Calculated properties

DD-PBE0 on r2SCAN geometries gives interstitial W in amorphous TiO2 (mean over cells' lowest sites) (remark: not checked against measurements; a learned potential made the glass; charge or spin leaves the guest in some cells; a charge between them is left out, as it didn't stay on the guest) an E(6+/4+) - E_VBM of 3.21 eV.